Simulation summary

* amorphous SiO2 with 4.1 × 10¹⁴ OH groups/cm², reaction O-H* + AlMe3 → O-AlMe2* + CH4 (first ligand exchange), 1.45 nm² supercell: r2SCAN+rVV10 (remark: not checked against measurements; one patch of a glass that a learned potential made) energy of adsorption of the unreacted species (exothermic taken as negative) -1.17 eV, energy of reaction ΔEr (reactants and products both separated) -2.44 eV, energy of the separated products relative to the separated reactants for the best site identified -2.75 eV, energy of the adsorbed products relative to the separated reactants, prior to desorption -2.56 eV, energy change on desorption of the product molecule (adsorbed → gas) 0.11 eV
* Si(100)-(2×1), with one Cl on each dimer atom, etch step (*Ge)2(*SiCl)SiCl + HCl(g) → (*Ge)2SiCl2 + *SiHCl (HCl breaking the Si-Si dimer bond; Ge in place of two of the site's Si neighbours), 1.18 nm² cell: RPBE//r2SCAN+rVV10 (remark: not checked against measurements) adsorption energy of the unreacted molecule (negative = exothermic) 0.05 eV, ΔE from the separated reactants to the product 0.80 eV
* clean m-HfO2(-111), ligand transfer O* + Hhfac → O-H* + hfac*, which hands hfac to a top Hf atom (originally bonded to 6 O), 1.31 nm² surface cell: RPBE//r2SCAN+rVV10 (remark: not checked against measurements) adsorption energy of the unreacted molecule (negative = exothermic) 0.66 eV, ΔE from the separated reactants to the product -0.36 eV, reaction energy (from the separated reactants to the product, in the surface's lowest form found) -0.86 eV
* Si0.5Ge0.5(100)-(2×1) surface, each dimer atom capped by one Cl, etch step (*Ge)(*GeCl)(*Si)SiCl + Cl(g) → (*Ge)(*Si)SiCl2 + *GeCl• (Cl• breaking the Si-Ge dimer bond, from the Si side), 1.22 nm² surface cell: HSE06-D3(BJ)//r2SCAN+rVV10 (remark: not checked against measurements; one random arrangement of the alloy; without the halogen atom's spin-orbit coupling) adsorption energy of the unreacted molecule (negative = exothermic) -0.20 eV, ΔE from the separated reactants to the product -1.87 eV
* hydrogen-passivated germanium (110) surface outside the reaction site, reaction SiH2Cl2(g) → SiH2Cl* + Cl* (dissociative adsorption) at two bonded surface atoms (bare Ge and bare Ge), 1.36 nm² surface cell: rev-vdW-DF2//r2SCAN+rVV10 (remark: not checked against measurements) precursor-state adsorption energy before reaction (negative = bound) -0.31 eV, ΔE_rxn from the separated reactants to the product -1.22 eV
* β-Si3N4(0001) with 6.0 NH2 and 6.0 NH per nm², reaction N-H* + SiCl4 → N-SiCl3* + HCl (first ligand exchange), 1.50 nm² cell: RPBE//r2SCAN+rVV10 (remark: not checked against measurements) precursor-state adsorption energy before reaction (negative = bound) 0.87 eV, E_rxn (separated products vs. separated reactants) 0.32 eV, ΔE_rxn from the separated reactants to the adsorbed products, prior to desorption 1.15 eV, energy needed to release the adsorbed product into the gas phase -0.83 eV